Simulation summary

- hexagonal LaMgIn [P-62m]: r2SCAN average net Bader charge per La atom 1.27 e, average net Bader charge per Mg atom 1.22 e, average net Bader charge per In atom -2.49 e
- monoclinic NbTe3O9 [Cc]: r2SCAN average net Bader charge per Nb atom 2.88 e, average net Bader charge per Te atom 2.56 e, average net Bader charge per O atom -1.17 e
- hexagonal CaPt2In [P6_3/mmc]: r2SCAN average net Bader charge per Ca atom 1.41 e, average net Bader charge per Pt atom -1.05 e, average net Bader charge per In atom 0.69 e
- CsV2SbO8 [P-3]: r2SCAN average net Bader charge per Cs atom 0.92 e, average net Bader charge per V atom 2.29 e, average net Bader charge per Sb atom 3.20 e, average net Bader charge per O atom -1.09 e
- monoclinic Ca2AgZn [P2_1/m]: r2SCAN average net Bader charge per Ca atom 1.33 e, average net Bader charge per Ag atom -1.52 e, average net Bader charge per Zn atom -1.13 e
- triclinic C20H17F5N2O2 [P1]: r²SCAN+rVV10 average net Bader charge per C atom 0.37 e, average net Bader charge per H atom 0.05 e, average net Bader charge per O atom -1.16 e, average net Bader charge per N atom -1.30 e, average net Bader charge per F atom -0.67 e
- orthorhombic AgCrSnSe3 [Cmcm]: r2SCAN average net Bader charge per Ag atom 0.20 e, average net Bader charge per Cr atom 1.28 e, average net Bader charge per Sn atom 0.93 e, average net Bader charge per Se atom -0.80 e
- monoclinic TaNb2W [P2/m]: r2SCAN average net Bader charge per Ta atom 0.15 e, average net Bader charge per Nb atom 0.32 e, average net Bader charge per W atom -0.79 e
- Y2Sc2Sn2O [I4/mmm]: r2SCAN average net Bader charge per Y atom 1.58 e, average net Bader charge per Sc atom 1.48 e, average net Bader charge per Sn atom -2.30 e, average net Bader charge per O atom -1.52 e
- Ta4Mo3Cr [P4/mmm]: r2SCAN average net Bader charge per Ta atom 0.50 e, average net Bader charge per Mo atom -0.59 e, average net Bader charge per Cr atom -0.25 e
- orthorhombic Ag5Zn2Sn [Immm]: r2SCAN average net Bader charge per Ag atom -0.11 e, average net Bader charge per Zn atom 0.25 e, average net Bader charge per Sn atom 0.06 e
- tetragonal Ni5SnS [P4/mmm]: r2SCAN average net Bader charge per Ni atom 0.04 e, average net Bader charge per Sn atom 0.53 e, average net Bader charge per S atom -0.74 e
- monoclinic BaMgCoF7 [P2_1/c]: r²SCAN+U average net Bader charge per Ba atom 1.77 e, average net Bader charge per Mg atom 1.79 e, average net Bader charge per Co atom 2.00 e, average net Bader charge per F atom -0.79 e
- orthorhombic Ba2SnSe3F2 [Pnma]: r²SCAN+rVV10 average net Bader charge per Ba atom 1.60 e, average net Bader charge per Sn atom 1.29 e, average net Bader charge per Se atom -0.92 e, average net Bader charge per F atom -0.86 e
- tetragonal RbZn4As2P [P4/mmm]: r2SCAN average net Bader charge per Rb atom 0.80 e, average net Bader charge per Zn atom 0.59 e, average net Bader charge per As atom -0.99 e, average net Bader charge per P atom -1.18 e
- rhombohedral Sc2AlMoO6 [R3]: r²SCAN+U average net Bader charge per Sc atom 2.09 e, average net Bader charge per Al atom 2.59 e, average net Bader charge per Mo atom 1.93 e, average net Bader charge per O atom -1.45 e
- monoclinic C7H6CuN5 [P2_1]: r²SCAN+rVV10 average net Bader charge per Cu atom 0.78 e, average net Bader charge per C atom 0.29 e, average net Bader charge per N atom -0.66 e, average net Bader charge per H atom 0.08 e
- YRuSi2 [P21/m]: r2SCAN average net Bader charge per Y atom 1.69 e, average net Bader charge per Ru atom -1.46 e, average net Bader charge per Si atom -0.12 e
- rhombohedral BaAu9Sb2 [R-3m]: r2SCAN average net Bader charge per Ba atom 1.47 e, average net Bader charge per Au atom -0.27 e, average net Bader charge per Sb atom 0.49 e
- tetragonal La2TiRh4As3 [P-4m2]: r2SCAN average net Bader charge per La atom 1.53 e, average net Bader charge per Ti atom 1.29 e, average net Bader charge per Rh atom -0.71 e, average net Bader charge per As atom -0.50 e
- cubic Cs2KAlCl6 [Fm-3m]: r²SCAN+rVV10 average net Bader charge per Cs atom 0.88 e, average net Bader charge per K atom 0.84 e, average net Bader charge per Al atom 2.48 e, average net Bader charge per Cl atom -0.85 e
- orthorhombic Ti4CSb2 [Pbam]: r2SCAN average net Bader charge per Ti atom 1.28 e, average net Bader charge per C atom -2.29 e, average net Bader charge per Sb atom -1.41 e
- Sr3Pt3Ga [C2/m]: r2SCAN average net Bader charge per Sr atom 1.35 e, average net Bader charge per Pt atom -1.46 e, average net Bader charge per Ga atom 0.35 e
- cubic Ga3AlP4 [P-43m]: r2SCAN average net Bader charge per Ga atom 0.91 e, average net Bader charge per Al atom 2.19 e, average net Bader charge per P atom -1.23 e